GFN1-xTB (tight binding) predicts that ordered MoS0.5Se1.5 (P3m1) (+0.75% biaxial strain in the (0001) plane) (remark: doubtful: it relaxed to a cell whose proportions differ from the given one's by over 8%) has an energy relative to the unstrained cell of 1.017 meV/atom and a mean in-plane stress, positive in tension of 1.129 GPa.
DFT-PBE predicts that MgHfTa2O8 (C2) (+1% uniaxial strain along [001], other dimensions held) has an energy relative to the unstrained cell of 1.257 meV/atom and a uniaxial stress, positive in tension of 3.923 GPa.
MACE-MPA-0 (machine-learned potential) predicts that SnPb2S2Se (Imm2) (-3% biaxial strain in the (001) plane) has an energy relative to the unstrained cell of 12.80 meV/atom and a mean in-plane stress, positive in tension of -2.505 GPa.
MACE-MPA-0 (machine-learned potential) gives HgIn2As2Br2 (C2) (+1.12% shear strain between [001] and [010]) (remark: doubtful: it relaxed to a cell whose proportions differ from the given one's by over 8%) an energy relative to the unstrained cell of 0.080 meV/atom and a shear stress of 0.066 GPa.